Task: estimate the r²SCAN result for the (210) surface plane of Fe₅Co₄ (space group I4/mmm).
Answer: work function Φ 4.28 eV

Task: estimate the r²SCAN result for the (110) surface of Mn5Co6Al (space group Cmmm).
Answer: work function Φ 4.17 eV

Q: What does r²SCAN give for the (112) surface plane of Nb₃Cu₂ (space group I4/mmm)?
A: The work function Φ is 4.14 eV.

Task: estimate the r²SCAN result for the (110) surface plane of Nb₄V₂Si₅ (space group Ibam).
Answer: work function Φ 4.97 eV

Task: estimate the RPBE result for the (213) surface plane of PdAu₃ (space group I4/mmm).
Answer: work function Φ 4.97 eV

Task: estimate the r²SCAN result for the (100) surface of AgSe2 (space group Pa-3).
Answer: work function Φ 5.25 eV

Task: estimate the r²SCAN result for the (010) surface plane of ScTa₂C₃ (space group Immm).
Answer: work function Φ 3.51 eV

Task: estimate the r²SCAN result for the (211) surface plane of HfAu₂ (space group I4/mmm).
Answer: work function Φ 4.57 eV